First-principles data

Crystal & Symmetry & Method & Remark & E$_f$ [eV/atom] \\
\hline
HfPtS4 & P2/m & rev-vdW-DF2 & - & -1.02 \\
FK$_3$O$_4$W & P-43m, #215 & MS2 & doubtful: it includes the strain energy of another functional's geometry & -2.26 \\
MgS$_2$Zn & R3m, #160 & DFT-r2SCAN & - & -1.32 \\
AlAs$_2$In$_3$Sb$_2$ & P-4m2, #115 & MACE-MPA-0+D3(BJ) (machine-learned potential) & - & -0.13 \\
F$_6$HgKLiRb & P4$_2$/mmc, #131 & SevenNet-0 (machine-learned potential) & - & -2.18 \\
Mo$_3$N$_4$Ti & P2/m, #10 & PET-MAD-S 1.6 (machine-learned potential) & - & -0.84 \\
O$_3$ScY & Pmn2$_1$, #31 & DFT-r2SCAN & - & -3.72 \\
AuSr$_4$Zn$_3$ & Pmm2, #25 & vdW-DF-C09 & - & -0.32 \\
AlBaFGe & P4/nmm, #129 & DFT-PBEsol & - & -1.75 \\
AlCoRu$_2$ & P4/mmm, #123 & PET-OMat-S (machine-learned potential) & - & -0.17 \\
TiGa2 & Cmmm & optB86b-vdW & doubtful: it includes the strain energy of another functional's geometry & -0.47 \\
IrPd$_3$ & Pm-3m, #221 & RPA@r2SCAN & - & 0.14 \\